First-principles data

We ran PBEsol ΔSCF on r²SCAN geometries on N on O's site next to interstitial H in alpha-quartz GeO2 in P3121 (charge 0, atom: Ge with 3 O at 1.76 Å and 1 N at 1.81 Å, 1.8 Å from the defect) (remark: such values missed their lab check) and found that its E_B(Ge 2p) − E_B(Ge 2p, perfect crystal) is -0.23 eV. We ran HSE06 + one-dimensional multiphonon theory on an aluminum substitutional on silicon adjacent to an arsenic substitutional on silicon in alpha-quartz SiO2 in P3_221 (net spin moment: 1 μB for charge +1, 0 μB for charge 0) (remark: from an extrapolated curve; such values missed their lab check badly, and real capture can be far faster) and found that its hole capture cross section by direct multiphonon emission at 300 K for the defect in charge state 0 is 2.9e-15 cm², its hole capture cross section by direct multiphonon emission at 150 K for the defect in charge state 0 is 4e-15 cm², its hole capture cross section by direct multiphonon emission at 450 K for the defect in charge state 0 is 2.5e-15 cm², its hole capture coefficient C_p at 300 K by direct multiphonon capture, initial charge state 0 is 1.7e-08 cm³/s and its apparent activation energy E_σ for hole capture at charge 0, from the cross-section near 300 K is -0.01 eV. We ran CCSD(T)//ωB97X-D3(BJ) on gaseous VCl3(NHMe) (name: trichloro(methylamido)vanadium) (remark: not checked against measurements; spin-contaminated) and found that its vertical detachment energy (VDE) of the anion is 3.49 eV. We ran r2SCAN meta-GGA on an In atom (bonded to 6 O; 2.64 Å from the defect) at interstitial H (charge +1; as a hydroxyl; nearest metals Zn at 2.5 Å, In at 2.6 Å, In at 2.6 Å, In at 3.3 Å and Zn at 3.4 Å) in amorphous In-Ga-Zn oxide (In:Ga:Zn = 4:1:1) (remark: such values missed their lab check, which had only other elements; a learned potential made the glass) and found that its ¹¹⁵In NQCC (C_Q) is -235 MHz and its asymmetry parameter of the nuclear quadrupole interaction is 0.14. When Mg on Al's site in θ-Al2O3 in C2/m (charge 0, spin 1/2, on the Al site with 6 O at a mean 1.93 Å, about C1 symmetry) is calculated with PBEsol on HSE06 geometries (remark: HSE06, which gave the structure, may spread the hole too far), the total spin-up minus spin-down population of the Al atoms is -0.01 electrons, the total spin-up minus spin-down population of the Mg atoms is 0.00 electrons and the total spin-up minus spin-down population of the O atoms is 1.01 electrons. We ran r2SCAN meta-GGA on fluorine interstitial migration in Ta2AlC in P6_3/mmc (remark: not checked against measurements) and found that its activation energy for migration in the (001) plane neglecting zero-point energy is 1.56 eV and its E_m in the (001) plane (incl. ZPE) is 1.55 eV. When a silver substitutional on silicon in 3C-SiC (3C polytype, charge 0, spin 3/2, about Td symmetry, nucleus: C with 3 Si at 1.85 Å and 1 Ag at 2.14 Å, 2.14 Å from the atom with the most spin, mean of 4 alike) is calculated with r²SCAN on HSE06 geometries, the spin-up minus spin-down electron count in the atom's Voronoi cell is 0.429 electrons. We ran HSE06 hybrid DFT on a hafnium substitutional on zirconium adjacent to a titanium substitutional on zirconium in monoclinic ZrO2 (charge -1, spin 1/2, about C1 symmetry, nucleus: Ti with 7 O at 2.03 to 2.34 Å, part of the defect and with the most spin) (remark: transition-metal guests' couplings missed their lab check; much of the isotropic part may be the PAW potential's error; the orbital term is left out, and may be large) and found that its ⁴⁷Ti Fermi contact term a_iso is 43.3 MHz. When interstitial C next to a vacancy of Al in Al5W in P6322 (vacancy on the 2d Al site) is calculated with r2SCAN meta-GGA, the point-defect relaxation volume from a 216-site supercell calculation is 3.2 Å³, the minimum interatomic distance between the defect atom and Al is 1.96 Å and the distance from the C defect atom to the center of the vacant site is 1.90 Å. When an extra In atom in amorphous Ti38B25N37 (relaxed from the largest voids, mean over sites) is calculated with PBEsol on r²SCAN geometries (remark: not checked against measurements; a learned potential made the glass), the solution energy relative to bulk In is 1.61 eV. When Ir(C2H4)2(acac) adsorbed on Ir(111) precovered with 7.4 O per nm² (1.61 nm² cell, acac: acetylacetonate) is calculated with rev-vdW-DF2 (remark: this method missed its lab check on clean surfaces; it may split as it lands), the weakening of adsorption relative to the clean surface (positive if weaker) is 0.85 eV. We ran RPBE on r²SCAN geometries on a scandium substitutional on tantalum in Ta2N in P-31m (remark: not checked against measurements) and found that its solution energy of Sc relative to bulk Sc and bulk Ta is -0.77 eV. When the reaction HF* → F* + H* on Ru/Si-terminated CsCl-type RuSi(110) precovered with 10.3 F per nm² (in-plane cell area 0.97 nm²) is calculated with rev-vdW-DF2 (remark: this method missed its lab check on clean surfaces' barriers; the surface itself rearranges; the layer rearranges into a lower form than its reference; the layer has a lower arrangement that the search missed; the barrier may be too high, as the path starts above the reactants' lowest state; counts from the reactant's rearranged layer; the top may be too high, as its layer is in a higher form than the reactant's; the search may have missed a lower arrangement of the layer; may include a further rebuilding of the surface; the layer is metastable; a lower path, on which other bonds change too, may exist), the barrier height from the adsorbed reactant to the transition state is 1.83 eV. When Ni on a Si site at the Si-terminated NiSi2(111)/O-terminated α-quartz SiO2(0001) coincidence interface (interface area per antisite atom 0.88 nm², commensurate at 7:4 surface cells, 19.1° twist, SiO2 strains 2.4% / 2.4%) is calculated with r2SCAN meta-GGA (remark: not checked against measurements; an idealized interface, with no sites tried inside the SiO2; the partner has distorted), the segregation energy at the most stable site, relative to a substitutional site in bulk NiSi2 (negative = favorable segregation) is 0.88 eV. When an extra B atom in amorphous Ru37Ta37N26 (relaxed from the largest voids, mean over sites) is calculated with RPBE on r²SCAN geometries (remark: the same calculation in r2SCAN missed its lab check; a learned potential made the glass; some hops end in hardly any well; single hops understate the barrier to diffusion), the minimum single-hop barrier is 1.17 eV and the solution energy at the saddle point of the lowest-barrier hop, relative to bulk B is 1.35 eV. We ran r²SCAN with half a core hole on a random O atom in indium zinc oxide (amorphous, 1 In per 5 Zn) (no defects) (remark: such values missed their lab check; a learned potential made the glass) and found that its mean E_onset at the O K edge (20 sites bonded to 1 In + 3 Zn, threshold 0.25 Mb, broadening 1 eV, calibrated to expt. ZnO peak) is 531.63 eV, its mean O K-edge absorption onset over the 16 sites bonded to 4 Zn (cross-section threshold 0.25 Mb, 1 eV broadening, calibrated to the measured ZnO peak) is 531.90 eV, its O K-edge NEXAFS centroid position (528 to 548 eV, broadened by 1 eV, energy axis calibrated on the experimental ZnO peak, mean of 48 absorbing sites) is 538.77 eV, its centre of gravity of the oxygen K-edge X-ray absorption from 528 to 548 eV, with 1 eV broadening and the energy scale set by the measured ZnO peak, smallest of 48 site values is 538.16 eV, its normalized first moment of the O K-edge XAS over 528–548 eV (1 eV broadening, energy axis aligned to the experimental ZnO peak, highest of 48 sites) is 539.19 eV and its O K-edge centroid scatter (1σ, 48 sites) is 0.22 eV. When (CH3)3CNH2(ads) → (CH3)3CNH(ads) + H(ads) on Mo(110) at a CH2CHCHCH2 precoverage of 1.8 nm⁻² (in-plane cell area 1.12 nm²) is calculated with rev-vdW-DF2 (remark: the layer has a lower arrangement that the search missed), the N–H distance in the transition state, breaking bond is 1.32 Å, the abs(ν_imag) at the TS, rigid slab is 1266 1/cm, the net QTAIM charge on the adsorbate in the transition state is -0.38 e and the ZPE correction to E_a,fwd is -0.19 eV. When H-decorated Cu_Si near the (001) Si–SiO2 interface (3.6 Å from interface 1 on the Si side) is calculated with r2SCAN meta-GGA (remark: one site in one model; not checked against measurements), the energy gain on capture of a free H atom (positive if bound) without change of the charge state 0 is 2.82 eV, the energy gain on capture of a free H atom (positive if bound) without change of the charge state -1 is 2.50 eV, the energy gain on capture of a free H atom (positive if bound) without change of the charge state -2 is 2.56 eV, the hydrogen binding energy referenced to the free atom for a Fermi level at the silicon valence band edge (positive when bound) is 2.82 eV, the H detachment energy to a free atom (electron chemical potential at Si midgap, positive if bound) is 2.59 eV and the dissociation energy to release a free H atom with the Fermi level at the CBM of Si (positive if bound) is 2.50 eV. We ran r²SCAN+rVV10 on Ti_5 on clean GaN(10-10) (lowest-energy structure found, unreacted with the surface) (remark: this method missed its lab check; the intact adatom is only metastable; rests on an intact structure that is metastable against reacting with the surface; the program warned about an electronic state) and found that its energy cost of splitting off one atom as an isolated adatom is -0.20 eV. We ran TASK on r²SCAN geometries on InSb (F-43m) with Te on 6.25% of the Sb sites (9.0×10²⁰ cm⁻³) (periodic array of neutral dopants, at the undoped r2SCAN+rVV10 lattice, no spin-orbit coupling) (remark: the same calculation in HSE06 missed its lab check) and found that its calculated doping-induced band gap change between the host-like band edges is -0.005 eV. We ran PBE0-D3(BJ)//ωB97X-D3(BJ) on the gas-phase protolysis Pt(NH2)2F4 + NH3 → Pt(NH2)3F3 + HF (remark: the same calculation in ωB97M-V missed its lab check on activation energies; spin-contaminated; a species has a lower, rearranged form; part of the path wasn't followed, so the barrier may be higher) and found that its H(TS) − H(separated reactants) at 298 K on the singlet (S = 0) surface is 65.8 kJ/mol. We ran PBEsol + Kubo-Greenwood on a random distribution of Ge on the Rh sublattice of Rh in Fm-3m (c = 2.9/100 per lattice site, no phonons, direction-averaged) and found that its residual (zero-temperature) resistivity is 10.3 micro-ohm cm and its residual resistivity per unit defect concentration is 3.6 μΩ cm per % of sites. We ran PBEsol (partly with r²SCAN force constants) + T-matrix and Boltzmann transport on a vacant Se lattice site in cubic ZnSe (defect charge +2, concentration 1e20 cm⁻³, carrier-phonon scattering not included) (remark: the same calculation in r2SCAN missed its lab check on dopants that give free carriers; the defect's scattering is probably a little low; a lower structure may have been missed; this charge state may not be the stable one) and found that its lattice thermal conductivity at 300 K with a boundary scattering length of 20 nm is 2.75 W/m·K, its lattice thermal conductivity at 300 K with a boundary scattering length of 100 nm is 4.51 W/m·K and its lattice thermal conductivity at 300 K with a boundary scattering length of 1000 nm is 6.83 W/m·K. We ran r2SCAN meta-GGA on an In atom (bonded to 6 O; 2.57 Å from the defect) at interstitial H (charge +1; as a hydroxyl; nearest metals Zn at 2.2 Å, Zn at 2.5 Å, In at 2.6 Å, In at 2.6 Å and In at 2.8 Å) in amorphous In-Zn oxide (In:Zn = 1:2) (remark: such values missed their lab check, which had only other elements; a learned potential made the glass) and found that its ¹¹⁵In NQCC (C_Q) is -102 MHz and its asymmetry parameter of the nuclear quadrupole interaction is 0.33. We ran dielectric-dependent r²SCAN hybrid on r²SCAN geometries on Be_Al at the Al core of the 30° Shockley partial dislocation in AlSb in F-43m (Burgers vector 1/6⟨112⟩, line along ⟨110⟩, glide plane (111), core structure: glide set, with its core atoms paired along the line, one defect per 17.5 Å of line) (remark: the same calculation in r2SCAN missed its lab check in Si; only the best place tried, as it's hardly bound or is repelled; includes the potential of a charged line, which depends on the cell) and found that its segregation energy to the dislocation for charge state -1, sign chosen so that positive means attraction is -0.11 eV. When a Ge dangling bond back-bonded to three Si atoms near the SiO2/relaxed Si0.75Ge0.25(001) interface (0.5 Å into the Si0.75Ge0.25 from interface 2, total charge +1, reaction: Ge-H + H in a bond of the channel → bare Ge + H2) is calculated with HISS (remark: one path at one site in one model; may include a change elsewhere in the stack; the reactants have a lower arrangement; the same calculation in HSE06 missed its lab check), the energy of the initial configuration referenced to the lone neutral dangling bond, a free H2 molecule and a hole at the Si0.75Ge0.25 VBM is -0.72 eV. We ran r²SCAN+rVV10 on rescaled rev-vdW-DF2 geometries on inward migration of chlorine at the Si/Ti-terminated (0001) surface of Ti5Si3 (2.1 Cl nm⁻², initial state: lowest-energy site ≤ 2.15 Å deep, final state: lowest-energy site 2.15–4.3 Å deep) (remark: not checked against measurements; the slab may have a lower magnetic state; run without spin, though it may be magnetic) and found that its overall classical barrier height (ZPE excluded) is 3.21 eV. We ran transition-state theory on r²SCAN+rVV10 on the reaction S-S + HCl → S-Cl + H-S of one molecule with one S-S bond in amorphous GeS2 network (at one 2.06 Å bond picked for a low product, with the attacked S bonded to 1 S and 1 Ge, and the leaving S to 1 S and 1 Ge at an angle of 114° to the bond) (remark: not checked against measurements; a learned potential made the glass; no tunnelling or back reaction) and found that its log10 of the pre-exponential factor in s⁻¹ at 900 °C, including the zero-point contribution is 11.5. We ran HSE06 on r²SCAN geometries on indium-doped 4H-SiC (P6_3mc) with [In_Si] = 7.6×10²⁰ cm⁻³ (1.56% of that sublattice) (periodically repeated neutral dopants, h site coordinated by 4 C, r2SCAN lattice constants of the pristine host, site symmetry 3m, no SOC) (remark: not checked against measurements; another form is close in energy, and other methods may prefer it; its carriers are neither clearly free nor bound) and found that its doping-induced conduction band edge shift (aligned at the host cores) is 0.048 eV, its retained spectral weight at the conduction band minimum (CBM) is 98 %, its projection of the CBM state onto In is 0.9 % and its exchange splitting of the conduction band minimum (minority minus majority spin) is 0.005 eV. We ran rev-vdW-DF2 on Hf(NH2)F4* on Hf/N-terminated HfN(100) and found that its intramolecular N–H bond length of the adsorbed species is 1.02 Å. We ran PBEsol on HSE06 geometries on a rhodium substitutional on zinc in wurtzite ZnO in P6_3mc (charge 0, spin 3/2, about C3v symmetry, nucleus: Rh with 4 O at 2.11 to 2.14 Å, part of the defect and with the most spin) (remark: transition-metal guests' couplings missed their lab check; the orbital term is left out, and may be large) and found that its A_iso(¹⁰³Rh) is 32.1 MHz and its anisotropic ¹⁰³Rh hyperfine constant b (A∥ = a + 2b) is 0.85 MHz. We ran r2SCAN meta-GGA on an In atom (bonded to 5 O; 3.57 Å from the defect) at an O vacancy holding two H (charge +2; as one H on metal and a hydroxyl; the missing O was bonded to 2 In and 1 Ga; nearest metals Ga at 1.9 Å, In at 2.2 Å, In at 2.2 Å, In at 3.4 Å and In at 3.7 Å) in indium gallium oxide (amorphous, 2 In per 1 Ga) (remark: not checked against measurements; a learned potential made the glass; without the cell's charged background, about 0.2 eV higher per unit of positive charge; with the core hole its sign may differ) and found that its ΔE_B(In 1s, initial state) with respect to the pristine-film In average is 0.59 eV and its initial-state contribution to the In 1s binding energy shift, referenced to the same atom with no defect present is 0.03 eV.